| Compound | Symmetry | Theory | Size of the longitudinal piezoelectric coefficient d along c [pC/N] |
|---|---|---|---|
| KMgBe3F9 | R3 | r2SCAN, for one domain at 0 K | 1.3 |
| strontium hexafluorosilicate | Cmc21, No. 36 | r2SCAN, for one domain at 0 K | 8.6 |